First-principles data

| crystal | theory | remark | result |
|---|---|---|---|
| Pb(111) on top of X2 oxyorthosilicate-type Y₂SiO₅(001) | r²SCAN+rVV10 | this method failed a lab check: a work of adhesion's change between two substrates | interfacial work of separation 0.58 J m⁻²; work of adhesion (capped at twice the metal surface energy) 0.58 J m⁻²; equilibrium contact angle 76 deg |
| monoclinic LuNbO₄(010) covered by β-Ta₂N(101̄0) | r²SCAN+rVV10 | this method failed a lab check: work of separation | interfacial work of separation 2.61 J m⁻² |
| δ-NbN(100) covered by tetragonal Ti₄O₅(001) | r²SCAN+rVV10 | - | interfacial work of separation 1.77 J m⁻²; shortest interfacial contact distance 2.05 Å; contact potential Vc -1.16 eV |
| W(110) on top of B-type pentoxide-type Nb₂O₅(100) | r²SCAN+rVV10 | this method failed a lab check: a work of adhesion's change between two substrates | interfacial work of separation 2.41 J m⁻²; work of adhesion (capped at twice the metal surface energy) 2.41 J m⁻²; equilibrium contact angle 113 deg |
| InSe(0001) [P6₃/mmc] covered by monoclinic Y₂Si₂O₇(110) | r²SCAN+rVV10 | - | interfacial work of separation 0.37 J m⁻²; shortest interfacial contact distance 2.98 Å; interface dipole potential 0.23 eV |
| hexagonal Hf(101̄0) covered by β-Mn-type Mo₃Al₂C(100) | r²SCAN+rVV10 | - | interfacial work of separation 5.08 J m⁻²; shortest interfacial contact distance 2.18 Å; contact potential Vc 0.36 eV |
| orthorhombic AlGaN₂(100) [wurtzite (11-20)] covered by cubic MgAl₂O₄(111) | r²SCAN+rVV10 | - | interfacial work of separation 2.33 J m⁻²; shortest interfacial contact distance 1.79 Å; interface dipole potential -0.89 eV |
| D03 LaMg₃(100) covered by AlB2-type YSi₂(101̄1) | r²SCAN+rVV10 | - | interfacial work of separation 1.81 J m⁻²; shortest interfacial contact distance 2.66 Å; contact potential Vc 0.92 eV |